Simulation summary

| compound | case | theory | remark | result |
|---|---|---|---|---|
| dissociation of adsorbed Mo(N(CH<sub>3</sub>)<sub>2</sub>)4 into adsorbed Mo(N(CH<sub>3</sub>)<sub>2</sub>)3 and adsorbed N(CH<sub>3</sub>)<sub>2</sub> on Mo(321) carrying 7.2 C atoms per nm² | supercell area of 1.67 nm² | harmonic transition-state theory on r2SCAN+rVV10//rev-vdW-DF2 | the same calculation in rev-vdW-DF2 missed its lab check on clean surfaces' barriers; the surface itself rearranges | log10 of the backward rate constant in s⁻¹ (300 °C, per site at unit coverages) -12.4; log10 of the reaction probability per collision from the gas (300 °C, if the layer doesn't block it) 0.0 |
| OH* → H* + O* on O-precovered Rh(111) (9.9 O atoms/nm²) | supercell area of 1.01 nm² | harmonic transition-state theory on RPBE//rev-vdW-DF2 | the layer rearranges into a higher form than its reference, and a lower one may exist; the search may have missed a lower arrangement of the layer | log10 of the backward rate constant in s⁻¹ (300 °C, per site at unit coverages) 7.2 |
| reaction Ru(C2H5)Cp(CO)* → Ru(C2H5)(CO)* + (Cp)* on Ru(10-11) | - | harmonic transition-state theory on RPBE//rev-vdW-DF2 | only an estimate, as no saddle converged | log10 of the backward rate constant in s⁻¹ (300 °C, per site at unit coverages) 9.0 |
| the reaction N2* → 2 N* on Ir(111) precovered with 7.8 NH per nm² | 1.03 nm² cell | harmonic transition-state theory on r2SCAN+rVV10//rev-vdW-DF2 | the same calculation in rev-vdW-DF2 missed its lab check on clean surfaces' barriers; the layer has a lower arrangement that the search missed; the layer rearranges into a higher form than its reference, and a lower one may exist | log10 of the backward rate constant in s⁻¹ (300 °C, per site at unit coverages) -4.5; log10 of the reaction probability per collision from the gas (300 °C, if the layer doesn't block it) -30.4 |
| elementary step SiH<sub>3</sub>CH<sub>3</sub>(ads) → SiH<sub>2</sub>CH<sub>3</sub>(ads) + H(ads) on NiSi(111) terminated by both Ni and Si, at a 1-dimethylamino-2-propoxide precoverage of 1.9 nm⁻² | 1.54 nm² cell, dmap: 1-dimethylamino-2-propoxide | harmonic transition-state theory on rev-vdW-DF2 | this method missed its lab check on clean surfaces' barriers; the layer rearranges into a lower form than its reference; the layer has a lower arrangement that the search missed; the saddle has no imaginary mode on a rigid slab; the barrier may be too low, as DFT didn't follow the whole path | log10 of the backward rate constant in s⁻¹ (300 °C, per site at unit coverages) 1.9 |